1. aqueous conversion of [Ru(C3H6NO2)(H2O)4]²⁺ (octahedral, doublet, ligand bound by 1 amine N and 1 carboxyl O) to [Ru(C3H7NO2)(OH)(H2O)4]²⁺ (octahedral, doublet, ligand bound by 1 carboxyl O, protonated at amine N), balanced by liquid water; ligand, in any protonation state: β-alaninate: ωB97M-V/SMD//B3LYP-D4 with 12 explicit outer waters and a learned potential's vibrations (remark: not checked against measurements; unsure by about 10 kJ/mol) standard-state Gibbs free energy change (25 °C) 42.0 kJ/mol
2. aqueous conversion of [CoF(OH)(H2O)4]⁺ (octahedral, singlet) to [CoF(OH)(H2O)4]⁺ (octahedral, quintet): PBE0-D3(BJ)/SMD//B3LYP-D4 with no outer waters (remark: not checked against measurements) standard-state Gibbs free energy change (25 °C) -35.5 kJ/mol
3. aqueous conversion of [WO(OH)5]²⁻ (octahedral, doublet) to [WO2(OH)3]²⁻ (trigonal bipyramidal, doublet), balanced with H2O(l): PBE0-D3(BJ)/SMD//B3LYP-D4 with no outer waters (remark: not checked against measurements) standard-state Gibbs free energy change (25 °C) 8.3 kJ/mol
4. aqueous conversion of [ZrCl(OH)2(H2O)3]⁺ (distorted octahedral, singlet) to [ZrCl(OH)2(H2O)5]⁺ (dodecahedral, singlet), balanced with H2O(l): LC-ωPBE-D3(BJ)/SMD//B3LYP-D4 with no outer waters (remark: not checked against measurements) standard-state Gibbs free energy change (25 °C) 38.4 kJ/mol
5. aqueous conversion of [Ge(H2PO4)2(OH)2(H2O)] (trigonal bipyramidal, singlet, ligand bound by 2 phosphoryl O, protonated at phosphoryl O ×4) to [Ge(H2PO4)(H3PO4)(OH)3] (trigonal bipyramidal, singlet, ligand bound by 2 phosphoryl O, protonated at phosphoryl O ×5), balanced by liquid water; ligand, in any protonation state: phosphate: ωB97M-V/SMD//B3LYP-D4 with no outer waters (remark: not checked against measurements) standard-state Gibbs free energy change (25 °C) -0.5 kJ/mol
6. aqueous conversion of [Co(H3SiO4)(OH)(H2O)4] (octahedral, quartet, ligand bound by 1 O, protonated at O ×3) to [Co(H3SiO4)(OH)(H2O)3] (trigonal bipyramidal, quartet, ligand bound by 1 O, protonated at O ×3), balanced by liquid water; ligand, in any protonation state: silicate: ωB97M-V/SMD//B3LYP-D4 with no outer waters (remark: not checked against measurements) standard-state Gibbs free energy change (25 °C) 4.1 kJ/mol
7. aqueous conversion of [Zn(C5H5N)(H2O)5]²⁺ (octahedral, singlet, ligand bound by 1 ring N) to [Zn(C5H5N)(H2O)4]²⁺ (trigonal bipyramidal, singlet, ligand bound by 1 ring N), balanced by liquid water; ligand, in any protonation state: pyridine: ωB97M-V/SMD//B3LYP-D4 with no outer waters (remark: not checked against measurements) standard-state Gibbs free energy change (25 °C) 6.5 kJ/mol
8. aqueous conversion of C2H6O7P2²⁻ (singlet, protonated at alcohol O and phosphoryl O ×2) to C2H6O7P2²⁻ (singlet, closed by a hydrogen bond from an acidic OH to another of its oxygens, protonated at alcohol O and phosphoryl O ×2), ligand, in any protonation state: 1-hydroxyethane-1,1-diphosphonate: r²SCAN-D4/SMD//B3LYP-D4 with no outer waters (remark: not checked against measurements) standard-state Gibbs free energy change (25 °C) -20.1 kJ/mol